At the DFT-r2SCAN level, thallium replacing silicon at the Shockley partial of 90° character in silicon (Si) in No. 227 (Burgers vector 1/6⟨112⟩, line along ⟨110⟩, glide plane (111), core structure: glide set, with the double-period reconstruction, one defect per 15.4 Å of line) shows a distance from Tl to its nearest atom (in the bulk, charge -1) of 2.53 Å and a Löwdin charge of Tl (in the bulk, charge -1) of -0.22 e.

At the PBEsol ΔSCF on HSE06 geometries level, an O atom (bonded to 1 B at 1.35 Å and 1 Si at 1.67 Å with an angle of 136°; bonded to the added B; 0.3 Å into the Si from the Si/SiO2 interface at the channel's lower face) at a Si dangling bond (backed by two Si and one O) with B in place of the Si (charge 0; 1.0 Å into the Si from the Si/SiO2 interface at the channel's lower face) in a stack of La-doped HfO2/SiO2 dielectric stack on the (001) surface of silicon (remark: atoms' shifts narrowly missed their lab check; one small model of the interface; includes this model's interface dipole) shows a core-level O 1s binding-energy shift (relative to the mean line inside the amorphous SiO2 on the channel's upper face without the defect) of -0.76 eV, an initial-state part of the O 1s shift (relative to the mean line inside the amorphous SiO2 on the channel's upper face without the defect) of 0.40 eV and a final-state (screening) part of the O 1s shift (relative to the mean line inside the amorphous SiO2 on the channel's upper face without the defect) of -1.16 eV.

At the optB88-vdW//rev-vdW-DF2 level, the reaction SiHCl3* → SiCl3* + H* on Si-terminated MnP-type RhSi(011) (axes b < a < c) precovered with 3.8 CH2CHCH2 per nm² (lateral cell area: 1.58 nm²) (remark: the same calculation in rev-vdW-DF2 missed its lab check on clean surfaces' barriers; the layer has a lower arrangement that the search missed; the layer rearranges into a higher form than its reference, and a lower one may exist; further bonds break past the saddle) shows an activation barrier from the adsorbed reactant of 0.37 eV.

At the DFT-HSE06 level, Ru on Al's site in luzonite Ga3AlAs4 in P-43m (an ordered alloy) (remark: unreliable, as a larger cell changes the relaxation energy greatly) shows a relaxation energy (electron capture at charge +1) of 0.19 eV and a mean phonon energy (electron capture at charge +1) of 21 meV.

At the DFT-r2SCAN level, Sb diffusion by exchange with a vacancy in nickel monosilicide (NiSi) in No. 62 (at a Si lattice site with a paired Si vacancy, cell axes ordered b < a < c, rich limits bounded by the pure elements or by spontaneously forming vacancies, no competing compounds included) (remark: this method missed its lab check; an upper bound; diffusion in real samples may be far faster) shows an activation energy of diffusion with equilibrium vacancies (Ni-rich) of 1.67 eV and an activation energy of diffusion with equilibrium vacancies (Si-rich) of 2.62 eV.

According to RPBE, Mn diffusion along the Σ7 (21-30)[0001] symmetric tilt grain boundary in hcp Ru (remark: the same calculation in r2SCAN missed its lab check) has an energy of the substitutional Mn above the most stable state of Mn there of 0.00 eV, an energy of the pair of substitutional Mn and a vacancy on Ru sites above the most stable state of Mn there of 1.06 eV and an energy of the Mn interstitial or interstitialcy above the most stable state of Mn there of 0.76 eV.

According to r²SCAN+rVV10//rev-vdW-DF2, the reaction Rh(CH2CHCH2)3(g) + AlH(CH3)2(g) → RhAl(s) + 11/3 CH3CHCH2(g) (remark: this method missed its lab check, putting depositions too far uphill) has an electronic reaction energy of -4.14 eV, a reaction free energy with each gas at 1 bar (200 °C) of -5.26 eV, a reaction free energy with each gas at 1 bar (300 °C) of -5.51 eV and a reaction free energy with each gas at 1 bar (400 °C) of -5.76 eV.

According to DD-r²SCAN, Mn at the Ti position (Mn(Ti)) in rutile titanium dioxide in No. 136 (total magnetization (μB): 3 for q = 0, 4 for q = -1) (remark: depends on the cell's size; such values missed their lab check) has a vertical emission energy if radiative (electron capture at charge 0) of 0.69 eV and a vertical photoionization energy (electron release from charge -1) of 2.80 eV.

According to DFT-HSE06, Zn on B's site beside an adatom of H in free-standing monolayer h-BN (remark: such sites, shapes and spins missed their lab check) has a Bader charge of the Zn atom (charge -1) of 0.55 e, a distance from the H atom to its nearest neighbour, N (charge -1) of 1.01 Å, a Bader charge of the H atom (charge -1) of 0.45 e, a net spin moment (charge -2) of 0.0 μB, a distance from the Zn atom to its nearest neighbour, H (charge -2) of 1.60 Å and a Bader charge of the Zn atom (charge -2) of 1.03 e.

At the PBEsol ΔSCF on r²SCAN+rVV10 geometries level, an O atom (bonded to O, and to Pt of the surface) of intact adsorbed O2 on bare Pt(111) (coverage 0.94 per nm²) shows a core-level O 1s binding energy (from the Fermi level, calibrated to one measured line) of 530.82 eV.

At the PBEsol ΔSCF on r²SCAN+rVV10 geometries level, an S atom (in C4H9S; bonded to C, and to Zr of the surface; accepting an H bond from O) of reacted BuSH (split into C4H9S (on Zr) and H (on O)) on bare m-ZrO2(-111) surface (areal coverage of 0.75 per square nanometer) (remark: its lab check passed, but had no case like this; other products may be lower) shows a core-level S 2p3/2 binding energy (from the vacuum level of the adsorbate-free surface, calibrated to one measured line) of 166.52 eV.

At the B3LYP-D4/C-PCM with no outer waters level, the water-solvated [Pt(CH2N5)2(H2O)2] complex (square planar, singlet, ligand bound by 2 ring N; ligand, in any protonation state: 5-aminotetrazolate) shows a shortest bond length from Pt to the ligand's ring N of 1.993 Å, a longest bond length from Pt to the ligand's ring N of 2.011 Å and a bond length from Pt to water of 2.083 Å.

At the DFT-PBEsol level, the band of the bend of NH bonded to two Si (the 3rd highest in wavenumber of 3 such; one mode per cell) at the reacting site after the step N-HfCl3* + NH3 → N-HfCl2(NH2)* + HCl (earlier: HfCl4 binds at N-H and loses Cl as HCl) on (0001) surface of β-Si3N4 bearing 6.0 NH2 and 6.0 NH per square nanometer (A_cell = 1.5 nm²) (remark: not checked against measurements; the product may have lower forms; less sure, as it couples to atoms that were held) shows an infrared intensity (per cell, field normal to the surface) of 4.2 km/mol.

At the DFT (LDA) level, Ca/Zr co-substituted Al0.75Sc0.25N in the layered hexagonal phase, kept flat, with cation-site fractions of 8.33% and 8.33%, respectively (cell and ions relaxed to zero stress, single Al28Sc12Zr4Ca4N48 SQS cell) (remark: not checked against measurements) shows an energy relative to the wurtzite phase of 36.7 meV per formula unit.

At the DFT-HSE06 level, H_i near the HfO2/GaN(0001) interface (N-face (000-1) GaN/HfO2 interface 2, 0.1 Å on the GaN side, bonded to 1 N in charge state +1, to 2 Hf in charge state -1) (remark: one site in one model; the H stays a proton, with its electrons on the stack's own atoms; this method missed its lab check) shows an effective correlation energy U (charge 0) of -1.83 eV.

According to r²SCAN+rVV10, the reaction FeCl2* + F* → Fe vacancy + FeFCl2(g) at a top Fe atom (originally bonded to 5 F) on fivefold site of FeF3(01-12) (A = 1.33 nm² per surface cell) (remark: not checked against measurements; a state may be metastable) has a desorption energy of the etch product of 4.21 eV.

According to HSE06-D3(BJ)//r²SCAN+rVV10, the etch step (*CH2)SiF3 + HF(g) + H2O(g) → *CH3 + H2O(g) + SiF4(g) (HF breaking the last Si-C back bond, with H2O as the proton's relay) on α-cristobalite SiO2(101) with 4.9 single silanols per nm² (1.63 nm² cell) has a lowest unoccupied level of the slab (after the step, with any gaseous product gone, relative to vacuum) of -1.27 eV.

At the DFT-PBEsol level, polar orthorhombic HfO2 (space group Pca2_1) with 3.12% of the cations replaced by Ca and 3.12% by W (mechanically free, single SQS configuration Hf30CaWO64, uniform polarization flip, spacer layers turn polar and polar layers turn into spacers) (remark: not checked against measurements) shows an energy of the reversed state relative to the start, with the dopants left in place of 0.4 meV per formula unit and a spontaneous polarization (half the charge switched along c) of 53.7 μC/cm².

At the DFT-r2SCAN level, a N interstitial (N(i)) in 2H-aluminum nitride (charge 0, Cs symmetry, atom: the defect's N, with 1 N and 3 Al as neighbours) shows a single-atom (Einstein) wavenumber (stiffest axis, with all other atoms held) of 890 cm-1, a single-atom (Einstein) wavenumber (middle axis, with all other atoms held) of 700 cm-1 and a single-atom (Einstein) wavenumber (softest axis, with all other atoms held) of 436 cm-1.

According to r²SCAN on HSE06 geometries, Mg on Hf's site next to Nb on Hf's site in monoclinic HfO2 in P21/c (charge -2, spin 1/2, about C1 symmetry) has a net spin on all the Hf atoms of 0.05 electrons, a net spin on all the Mg atoms of 0.00 electrons, a net spin on all the Nb atoms of 0.75 electrons and a net spin on all the O atoms of 0.20 electrons.

According to DFT-r2SCAN, an O atom (bonded to 2 In and 1 Zn; to 3 In and 1 Zn without the defect; 3.37 Å from the defect) at an O vacancy (charge +2; the missing O was bonded to 1 In and 2 Ga; nearest metals Ga at 1.7 Å, Ga at 2.2 Å, In at 2.3 Å, Zn at 3.1 Å and In at 3.3 Å) in amorphous In-Ga-Zn oxide (In:Ga:Zn = 2:1:1) (remark: such values missed their lab check; a learned potential made the glass; includes a lasting rearrangement of the glass) has a quadrupole coupling C_Q of ¹⁷O of 3.15 MHz and a field-gradient asymmetry η of 0.58.

At the ωB97M-V/SMD//B3LYP-D4 with no outer waters level, the aqueous species Mg(SO4)(OH)(H2O)4⁻ (octahedral, singlet, ligand bound by 1 sulfuryl O; ligand, in any protonation state: sulfate) shows a Wiberg bond order from Mg to the ligand's sulfuryl O of 0.12, a Wiberg bond order from Mg to hydroxide of 0.13, a lowest Wiberg bond order from Mg to water of 0.07 and a highest Wiberg bond order from Mg to water of 0.09.

At the CCSD(T)//ωB97X-D3(BJ) level, the gas-phase ion-pair formation e⁻ + Hf(NMe2)(OEt) → Hf(NMe2)⁺ + OEt⁻ + e⁻ (remark: not checked against measurements; spin-contaminated) shows a thermochemical threshold energy at 0 K of 9.56 eV.

At the DFT-HSE06 level, a normal Si–Si bond plus one extra N atom near the interface of SiO2 with Si0.5Ge0.5(001) pseudomorphically strained to Si (depth in Si0.5Ge0.5 = 1.6 Å, relative to interface 1) (remark: one site in one model; its rebonding leaves an atom further out short of a bond) shows a net spin moment (charge state 0) of 1 μB, a length of the N atom's shortest bond, to Si (charge state 0) of 1.726 Å, an intrinsic atomic orbital (IAO) charge of the N atom (charge state 0) of -1.09 e and a largest Hirshfeld spin of one atom, on Ge (charge state 0) of 0.35 μB.